formula, system, method, remark, quadrupole coupling C_Q of ⁶⁷Zn [MHz]
low-density amorphous InGaZnO₄ (4.75 g/cm³), "Zn atom (bonded to 3 O at 1.84 to 2.00 Å), defect-free, quenched sample 8", LAK on r2SCAN geometries, such values missed their lab check; a learned potential made the glass, 50.8